First-principles data

| Formula | Space group | Functional | Result |
|---|---|---|---|
| Sr3Pd3Al2 | Pnma | r²SCAN | PDOS(EF) of strontium 4d orbitals per eV per atom of Sr 0.35; PDOS(EF) of palladium 4d orbitals per eV per atom of Pd 0.11; PDOS(EF) of aluminum 3p orbitals per eV per atom of Al 0.53 |
| ZrTi2C2 | R-3m | r²SCAN | PDOS(EF) of zirconium 4d orbitals per eV per atom of Zr 0.32; PDOS(EF) of titanium 3d orbitals per eV per atom of Ti 1.02; PDOS(EF) of carbon 2p orbitals per eV per atom of C 0.083 |
| BaPtIn5 | P4/mmm | r²SCAN | NN Pt–In separation 2.84 Å; NN Ba–In separation 3.43 Å |
| NiRhF6 | R-3 | HSE | theoretical smallest direct band-gap energy Eg,dir 2.23 eV |
| C10H8N2O2S2Sn | P-1 | HSE | theoretical bandgap energy 3.33 eV |
| CaSc5In3 | P6_3/mcm | r²SCAN | K0 62 GPa |
| Rb2Tl2Cl5 | Ima2 | r2SCAN+rVV10 | formation energy -1.57 eV per atom |
| C24H28LiN8PrS4 | I-4 | r2SCAN+rVV10 | energy offset between the first and second valence bands 0.04 eV |